compound; space group; system; functional; remark; classical electron capture barrier at charge -1 from the configuration coordinate diagram [eV]; classical barrier for hole capture at charge state -2 (configuration-coordinate diagram) [eV]
wurtzite gallium nitride; P63mc; Li_Ga–Mg_Ga center, spin magnetic moments of 2 and 1 μB in charge states -1 and -2, respectively; DFT-r2SCAN; "the pair isn't bound at some charges; from an extrapolated curve; such barriers missed their lab check, and real ones can be far lower"; 1.40; 0.20